{"compound": "orthorhombic CaBe2Ge2", "space_group": "No. 67", "method": "DFT (PBE)", "density of states within about 0.4 eV of the Fermi level [states/eV per atom]": 0.152}
{"compound": "monoclinic TaMo3S5Se3", "space_group": "No. 6", "system": "substitutional Cl on the S site (site 3 of 5), 20% Cl", "method": "r2SCAN+rVV10", "remark": "doubtful: the average over energy may be far from the value at the Fermi level itself, and can even change the other way", "density of states within about 0.4 eV of the Fermi level [states/eV per atom]": 0.018}
{"compound": "ZrN", "space_group": "P63/mmc", "system": "Hf substituting for Zr, 25% Hf", "method": "WC", "density of states within about 0.4 eV of the Fermi level [states/eV per atom]": 0.287}
{"compound": "hexagonal MoHfS4", "space_group": "No. 187", "system": "substitutional Bi on the S site (next to 3 Mo), 25% Bi", "method": "DFT (PBEsol)", "density of states within about 0.4 eV of the Fermi level [states/eV per atom]": 0.556}
{"compound": "tetragonal FeCo2Ni", "space_group": "No. 123", "system": "substitutional Al on the Fe site, 12.5% Al", "method": "DFT (PBEsol)", "density of states within about 0.4 eV of the Fermi level [states/eV per atom]": 1.015, "spin polarisation near the Fermi level [%]": -42.10, "net spin moment of the cell [μB]": 46.3, "largest spin moment on one atom [μB]": 2.572}
{"compound": "trigonal InAlCO", "space_group": "No. 156", "system": "substitutional Cd on the In site, 1 in 9", "method": "DFT-LDA", "remark": "doubtful", "density of states within about 0.4 eV of the Fermi level [states/eV per atom]": 0.157}
{"compound": "Co3V2Si4", "space_group": "P-3m1", "method": "WC", "density of states within about 0.4 eV of the Fermi level [states/eV per atom]": 0.487}
{"compound": "cubic Mn12Si3Ge", "space_group": "No. 221", "method": "PW91", "remark": "doubtful", "density of states within about 0.4 eV of the Fermi level [states/eV per atom]": 0.794, "spin polarisation near the Fermi level [%]": 74.35, "largest spin moment on one atom [μB]": 2.328}